First-principles data

HgAg2SiTe4 [#121]
functional: EV93
remark: doubtful: the gap is so narrow that the bands may be inverted
electron effective mass: 0.05 m_e